DFT results

r2SCAN+rVV10, averaged at 300 K run on orthorhombic ScSeI (Pmmn) finished: avg. mh* = 0.471 m0
r2SCAN, averaged at 300 K run on rhombohedral PbGeO3 (lead metagermanate) (R-3) finished: avg. mh* = 0.95 m0